Calculated properties

r2SCAN gives HgSi29N40 (Pm) a density of 3.52 g/cm³, a decomposition energy (negative if stable) of 105 meV per atom and an E_coh of 5.81 eV/atom.

r2SCAN+U gives Lu₂₄Cu₇VO₄₈ (P1, No. 1) a density of 9.26 g/cm³ and a decomposition energy (negative if stable) of 73 meV per atom.

r2SCAN predicts that γ-Sm (spin polarisation off) has a density of 7.28 g/cm³ and an electronic density of states at the Fermi level N(EF) of 2.501 per eV per atom. Measurements on Sm (α, rhombohedral, R-3m) find a density of 7.52 g/cm³.

r2SCAN+rVV10 gives Ag₂Cd₃Cl₈ (R3̄m, No. 166) a density of 4.37 g/cm³, a decomposition energy (negative if stable) of 21 meV per atom and an E_coh of 2.78 eV/atom.

r2SCAN+rVV10 predicts that stannite Cu2CdGeSe4 (I-42m) has a density of 5.73 g/cm³, a decomposition energy (negative if stable) of 2 meV per atom and an E_coh of 3.46 eV/atom. Experimentally, Cu2CdGeSe4 (I-42m) has a density of 5.707 g/cm³ (stannite, 300 K, X-ray).

r2SCAN predicts that HfTaB₄ (P6/mmm, No. 191) has a density of 11.78 g/cm³, a decomposition energy (negative if stable) of 21 meV per atom, an E_coh of 7.40 eV/atom and an electronic density of states at the Fermi level N(EF) of 0.20 per eV per atom.

r2SCANh predicts that Sc₈OsAu₂ (C2/m, No. 12) has a density of 6.75 g/cm³ and a decomposition energy (negative if stable) of -28 meV per atom.

r2SCAN+U+rVV10 gives YCr(BO₃)₂ (R3̄, No. 148) a density of 4.25 g/cm³ and a decomposition energy (negative if stable) of 18 meV per atom.